r²SCAN run on ZrMg₂BiO₆ [R3] finished: total spin magnetic moment with spin-orbit coupling = 1.00 μB per formula unit
r²SCAN run on InAgCuPt [F4̄3m] finished: density = 12.4 g/cm^3
r²SCAN run on AgMnLa₂N [P4/mmm] finished: CIELAB lightness = 74, a* = 0.00, b* = 6, CIELAB chroma C* = 6
r²SCAN+rVV10 run on BiSnAs₂ [R3̄m] finished: volume = 24.9 Å3/atom